Computed values

Au$_{9}$BaCu$_{2}$ [I4$_{1}$/amd]
functional: r2SCAN meta-GGA
unscreened free-electron (Drude) plasma energy: 4.39 eV
lowest of the three principal unscreened plasma energies: 4.13 eV
LSPR quality factor −ε′/ε″ (λ = 633 nm): 1.2
solar absorptance α$_{s}$ (opaque): 29 %
luminous transmittance T$_{lum}$ for a 10 nm thin film: 42 %
width of the energy range where the principal components of Re ε differ in sign: 0.00 eV

Ta3MoS6 [P6322]
functional: HSE06 hybrid DFT
maximum magnitude of the atomic-sphere moment μ(Mo): 0.68 Bohr magnetons

Rb3SI [Pnma]
functional: r2SCAN+rVV10
n(Rb 4p) per atom summed over filled states: 6.0
VBM-referenced center of mass of the occupied Rb 4p partial DOS: -10.97 eV
n(S 3p) per atom summed over filled states: 5.4
VBM-referenced center of mass of the occupied S 3p partial DOS: -0.22 eV
n(I 5p) per atom summed over filled states: 5.7
VBM-referenced center of mass of the occupied I 5p partial DOS: -2.66 eV

CrHf$_{2}$K$_{2}$Se$_{6}$ [C2/m]
functional: r2SCAN+rVV10 shifted to the HSE06 gap
absorption threshold for vertical transitions at α = 10 μm⁻¹: 1.52 eV
maximum theoretical PV efficiency for a 0.5-micrometer-thick absorber (direct absorption only): 28.3 %